Formula, System, Method, Remark, Result
bare Cu(111), "Zr atom (bonded to 4 Br, and to 3 Cu of the surface) of intact adsorbed ZrBr4, coverage 1.14 per nm²", RPBE ΔSCF on r²SCAN+rVV10 geometries, not checked against measurements; less sure for a transition metal in a compound, "ΔEB(Zr 3d5/2) relative to Zr bound to 4 Br in ZrBr4(g), with the adsorbate-free work function φ added to the Fermi-referenced EB -3.49 eV"
dissociation of SnH2(PH3) into SnH(PH3) and H in the gas phase, -, ωB97M-V//ωB97X-D3(BJ), not checked against measurements, BDE at 0 K 2.69 eV
"oxygen vacancy in amorphous mixed Ga–Zn oxide, metal ratio Ga:Zn = 5:1", "174-atom supercell, sample 3", r2SCAN, a learned potential made the glass; not checked against measurements, "⟨E⟩ over all locally relaxed O sites minus E of the most stable configuration found, charge state +2 2.27 eV; standard deviation of the energy over all O sites at charge +2, each only locally relaxed 0.88 eV"
interfacial Si in the Rh(111)/Si3N4(0001) coincidence interface (beta polymorph of Si3N4), "Γ = 1/1.56 atoms/nm², 25:3 interface supercell, twisted by 30°, Si3N4 lattice strained 2% and 2%", r2SCAN, "not checked against measurements; an idealized interface, with no sites tried inside the Si3N4; the host has moments that may be an artifact", "solute free-surface segregation energy, Rh fracture surface vs bulk Rh substitutional site (negative if favourable) -0.60 eV"